First-principles data

We ran HISS on Ga6AlP3As4 [Cm] and found that its calculated largest eigenvalue gap in the neighborhood of the Fermi level is 2.141 eV and its calculated HOMO-LUMO gap is 2.141 eV.